Computed values

At the DFT-PBEsol level, CdInAlO$_{4}$ [Imma] shows a bulk elastic modulus of 156 GPa. According to DFT-PBEsol, Sr$_{2}$AgMg [Amm2] has a bulk elastic modulus of 24 GPa. At the DFT-PBEsol level, PbGe$_{3}$ [R3m] shows a bulk elastic modulus of 51 GPa. At the MACE-MPA-0 (machine-learned potential) level, GaSbO$_{4}$ [P2$_{1}$/c] shows a bulk elastic modulus of 176 GPa. At the SevenNet-0 (machine-learned potential) level, Sr$_{2}$MnO$_{3}$ [Immm] shows a bulk elastic modulus of 76 GPa. At the DFT-PBEsol level, ordered Y$_{2}$Se$_{1.5}$S$_{0.5}$Te [C2] shows a bulk elastic modulus of 43 GPa. According to DFT (r2SCAN), ZrP [Fm$\bar{3}$m] has a bulk elastic modulus of 142 GPa. At the DFT (r2SCAN) level, La$_{2}$O$_{2}$Te [P$\bar{3}$m1] shows a bulk elastic modulus of 85 GPa. According to PET-OMat-S (machine-learned potential), ordered Zr$_{0.75}$Ti$_{0.25}$AuAl [C2/m] has a bulk elastic modulus of 116 GPa. At the rVV10 level, ZrPt$_{2}$Se$_{4}$Te$_{2}$ [P$\bar{3}$m1] shows a bulk elastic modulus of 45 GPa. At the hybrid DFT (HSE06) level, ScAgAu [I4mm] shows a bulk elastic modulus of 109 GPa. According to hybrid DFT (HSE06), ordered TaTiGe$_{0.5}$Si$_{0.5}$ [P4mm] has a bulk elastic modulus of 185 GPa. According to DFT-PBEsol, Sc$_{4}$CSeS$_{2}$ [P2/m] has a bulk elastic modulus of 112 GPa. At the hybrid DFT (HSE06) level, ordered InP$_{0.75}$Sb$_{0.25}$ [R3m] shows a bulk elastic modulus of 60 GPa. According to MACE-MPA-0 (machine-learned potential), RbMgCuSe$_{2}$ [Cmme] has a bulk elastic modulus of 17 GPa. At the DFT-PBEsol level, CaRhAl$_{4}$Si$_{2}$ [P4/mmm] shows a bulk elastic modulus of 97 GPa.